Calculated properties

Compound & Symmetry & Case & Functional & Result \\
\hline
Al5PSb4 & #82 & at 3 GPa & SCAN & hole mass (harmonic mean over directions) 0.265 m_e \\
GeSiC2 & #160 & at 4.5 GPa & TASK & density of states within about 0.2 eV of the Fermi level 0.154 states/eV per atom \\